DFT results

Q: What does LDA give for BeSiBiSb (Cc, no. 9) (remark: doubtful: it includes the strain energy of another functional's geometry)?
A: The energy of mixing from BeSiSb2 and BeSiBi2 in the I-42d structure is 0.973 meV/atom.